DFT results

Calculations on the reaction Ir(CF3C(O)CC(CF3)O)* → Ir* + CF3C(O)CC(CF3)O* on Ir(100) with harmonic transition-state theory on optB88-vdW//rev-vdW-DF2 (remark: the same calculation in rev-vdW-DF2 missed its lab check on barriers) yield a 200 °C forward rate constant, log10(k/s⁻¹) of 4.0, a 300 °C forward rate constant, log10(k/s⁻¹) of 5.7, a 400 °C forward rate constant, log10(k/s⁻¹) of 6.9 and a log10 k_b (s⁻¹ per site, unit coverages) at 300 °C of 5.8.

With harmonic transition-state theory on RPBE//rev-vdW-DF2, we obtain for the reaction Ti(N(CH3)2)2Cl2* + Si* → Ti(N(CH3)2)2Cl* + SiCl* on Si/Ti-terminated C54-TiSi2(131) (axes a < b < c) (remark: the saddle has no imaginary mode on a rigid slab; the barrier may be too low, as DFT didn't follow the whole path) a lg(k_f/s⁻¹) at 200 °C, site-normalised, unit coverages of 3.9, a lg(k_f/s⁻¹) at 300 °C, site-normalised, unit coverages of 5.8, a lg(k_f/s⁻¹) at 400 °C, site-normalised, unit coverages of 7.1 and a log10 k_b (s⁻¹ per site, unit coverages) at 300 °C of 1.0.